* iron telluride (FeTe) (Fm-3m), at the lattice parameters of GaTe: DFT-r2SCAN net spin moment 1.9 μ_B/atom
* intermetallic FeBi$_{2}$ (I4/mcm), AFM ↑↑↓↓: OFR2 net spin moment 0.0 μ_B/atom
* cesium lithium chromium hydride (Cs$_{2}$LiCrH$_{6}$) (P-3m1), magnetic moments reversed on every other (0001) plane: LDA+SOC net spin moment 0.0 μ_B/atom
* MnAuNiAl (Pmmm), on the lattice of MnRhNiAl: HISS (remark: doubtful: it relaxed to a cell whose proportions differ from the given one's by over 8%) net spin moment 1.3 μ_B/atom
* intermetallic MnPb$_{4}$ (Fmmm): DFT-PBEsol (remark: not the ground state) net spin moment 0.0 μ_B/atom
* titanium platinum boride (Ti$_{2}$Pt$_{6}$B) (Fm-3m): DFT-PBEsol net spin moment 0.3 μ_B/atom
* europium copper phosphide (EuCu$_{4}$P$_{3}$) (P4/mmm): PBEsol+SOC net spin moment 0.8 μ_B/atom
* intermetallic CoNi$_{5}$ (P4/mmm), under biaxial strain of +1% in the (001) plane: DFT-PBEsol net spin moment 0.8 μ_B/atom
* barium nickel hafnium oxide (BaNi$_{2}$HfO$_{6}$) (R-3c): PBE+U net spin moment 0.2 μ_B/atom
* lanthanum nickel sulfide (LaNi$_{2}$S$_{4}$) (I4$_{1}$/a), FM spin arrangement: PBE0 net spin moment 0.1 μ_B/atom
* intermetallic Fe$_{4}$Pd$_{3}$ (I4/mmm), at the lattice parameters of Fe$_{4}$Co$_{3}$: DFT-r2SCAN net spin moment 1.8 μ_B/atom
* Hf4Cr2IrRh (P4/mmm): DFT (LDA) net spin moment 0.0 μ_B/atom
* Y6FeBi2 (P-62m), on the lattice of Y6FeSb2: DFT-PBEsol net spin moment 0.0 μ_B/atom
* CoPd2 (Immm), +0.75% biaxial strain in the (001) plane: MS-B86bl net spin moment 0.9 μ_B/atom
* intermetallic NbCu$_{3}$ (Pm-3m): MGGAC (remark: doubtful) net spin moment 0.0 μ_B/atom
* Rb2CoF6 (Fm-3m), -2.4% uniaxial strain along [001]: DFT-HSE06 net spin moment 0.1 μ_B/atom
* CoNiAl (I4mm): revTPSS net spin moment 0.4 μ_B/atom
* intermetallic Co$_{4}$NiPt$_{4}$Cu (Cm), under 4.5 GPa pressure: HSE12s net spin moment 1.1 μ_B/atom
* Fe2Co3Ge (P-3m1): BEEF-vdW net spin moment 1.7 μ_B/atom
* L12 PuAl$_{3}$: HSE12s (remark: not the ground state; doubtful) net spin moment 1.3 μ_B/atom
* nickel boride (Ni$_{5}$B$_{2}$) (Cmmm), FM spin arrangement: SCAN net spin moment 0.3 μ_B/atom
* chromium titanium tantalum carbide (CrTiTaC$_{3}$) (Imm2), at the lattice parameters of CrZrTaC$_{3}$: DFT-PBEsol net spin moment 0.3 μ_B/atom
* lanthanum cobalt antimonide (LaCoSb$_{2}$) (P4/nmm): WC net spin moment 0.2 μ_B/atom
* CrAu3 (P63/mmc), spins up-down-up-down: BLYP net spin moment 0.0 μ_B/atom
* C$_{4}$H$_{16}$Cl$_{4}$FeN$_{2}$ (P2$_{1}$/c), under 0.5 GPa pressure: rVV10 net spin moment 0.1 μ_B/atom
* intermetallic CoPd$_{4}$ (I4/mmm), spin-parallel state: DFT (LDA) net spin moment 0.6 μ_B/atom
* intermetallic TiCu$_{2}$Al (Pm-3m): BEEF-vdW net spin moment 0.2 μ_B/atom
* rubidium sodium chromium iodide (Rb$_{2}$NaCrI$_{6}$) (P-3m1): DFT-r2SCAN net spin moment 0.3 μ_B/atom
* intermetallic Co$_{2}$Ag$_{2}$Cu$_{3}$ (Cm): DFT-HSE06 net spin moment 0.6 μ_B/atom
* cobalt copper oxide (CoCuO$_{4}$) (I4$_{1}$md): DFT (LDA) net spin moment 0.3 μ_B/atom
* vanadium platinum telluride (VPtTe$_{4}$) (P2/m): r2SCAN+D3(BJ) net spin moment 0.3 μ_B/atom
* intermetallic MnFe$_{2}$Ni$_{5}$ (Cmmm): SCAN net spin moment 1.6 μ_B/atom